1. tetragonal Hf5ScRu4Ga2 in I4/mmm: PET-OMAD-S (machine-learned potential) shear modulus (Hill average) 68.31 GPa, Young's modulus (Hill average) 178.8 GPa, highest zone-centre vibration of the computed cell 267.2 cm⁻¹, energy of mixing from Sc3Ru2Ga and Hf3Ru2Ga in the P4/mmm structure -10.74 meV/atom, Poisson's ratio (Hill average) 0.309, longitudinal speed of sound in a polycrystal 4.514 km/s